BaRh₃B₂ (space group P6/mmm), under biaxial strain of +2% in the (0001) plane, other dimensions fixed by r²SCAN+SOC → density of states within about 0.2 eV of the Fermi level 0.282 states/eV per atom, energy relative to the unstrained cell 14.85 meV/atom, mean in-plane stress, positive in tension 8.064 GPa
ZrV₃C₄ (space group Pmm2) by HSE06 hybrid DFT → density of states within about 0.2 eV of the Fermi level 0.338 states/eV per atom
TaW3Ru2 (space group Cmmm) by DFT (PBEsol) → density of states within about 0.2 eV of the Fermi level 1.055 states/eV per atom, Drude plasma energy (mean over directions) 5.914 eV, resistivity times mean free path, ρλ (mean over directions) 6.918 10⁻¹⁶ Ω m²
Bi2Te3-type diindium tritelluride by LDA+SOC → density of states within about 0.2 eV of the Fermi level 0.336 states/eV per atom
Zr₂Co₂NiPd (space group C2/m) by MGGAC → density of states within about 0.2 eV of the Fermi level 1.065 states/eV per atom
NiLi₇ (space group Fm-3m) by OFR2 → density of states within about 0.2 eV of the Fermi level 0.429 states/eV per atom
ZrIn₃ (space group I4/mmm), under biaxial strain of +2.4% in the (001) plane, other dimensions fixed by r2SCAN meta-GGA → density of states within about 0.2 eV of the Fermi level 0.379 states/eV per atom, mean Fermi velocity 6.221 10⁵ m/s, energy relative to the unstrained cell 16.68 meV/atom, mean in-plane stress, positive in tension 4.583 GPa
ZrZnCu (space group P-6m2) by AM05+SOC → density of states within about 0.2 eV of the Fermi level 0.585 states/eV per atom, mean Fermi velocity 4.262 10⁵ m/s
WV₂SiC₄ (space group P3m1) by mBEEF → density of states within about 0.2 eV of the Fermi level 0.510 states/eV per atom
Ti₂WAl (space group Fm-3m) by r2SCAN meta-GGA → density of states within about 0.2 eV of the Fermi level 0.653 states/eV per atom, mean Fermi velocity 3.327 10⁵ m/s, Drude plasma energy (mean over directions) 3.585 eV, resistivity times mean free path, ρλ (mean over directions) 12.70 10⁻¹⁶ Ω m²
Pt6AlGe (space group I-42m) by DFT (PBEsol) → density of states within about 0.2 eV of the Fermi level 0.508 states/eV per atom, shear modulus (Hill average) 53.37 GPa, Young's modulus (Hill average) 149.2 GPa, elastic constant C11 352.4 GPa, elastic constant C12 163.8 GPa, elastic constant C13 208.2 GPa
Sn₃S₅Te (space group P3m1) by HSE06 hybrid DFT → density of states within about 0.2 eV of the Fermi level 0.123 states/eV per atom